DFT results

crystal & space group & case & theory & remark & electron effective mass [mₑ] \\
\hline
Li2NbO6V & R-3, No. 148 & - & GGA-PBEsol & doubtful & 0.54 \\
Mg2TiGeO6 & R3 & -3% biaxial strain in the (0001) plane & LDA & doubtful: the differences between the cells may be largely numerical noise or rounding & 1.59 \\
ordered MoS0.5Se1.5 & P-6m2, No. 187 & ε_biax = -0.5% in the (0001) plane & GGA-PBEsol & - & 0.64 \\
Pb6SeTe5 & P-3m1, No. 164 & [11-20] axis strained uniaxially by -2% & r²SCAN & - & 0.15 \\
ordered K0.5Na0.5Br & P-3m1, No. 164 & - & LDA & - & 0.33 \\
SnSi3O8 & C2 & - & WC & - & 0.78 \\
AsGa7P6 & Imm2, No. 44 & [100] axis strained uniaxially by +2% & LDA & doubtful & 0.08 \\
ordered Hf0.5Zr0.5O2 & P-4m2, No. 115 & at p = 4 GPa & r²SCAN & - & 0.87 \\
N2O3Zr3 & Cmcm, No. 63 & ε_biax = -1.2% in the (001) plane & GGA-PBE & - & 0.83 \\
GaTe & - & nanosheet, ε_biax = +1% in plane & LDA & - & 0.27 \\
ordered Sc0.125Ga0.5Al0.375N & Pm, No. 6 & [100] axis strained uniaxially by -2% & mBJ & - & 0.31 \\
AgCl2Rb & P-3m1, No. 164 & - & GGA-PBE & - & 0.38 \\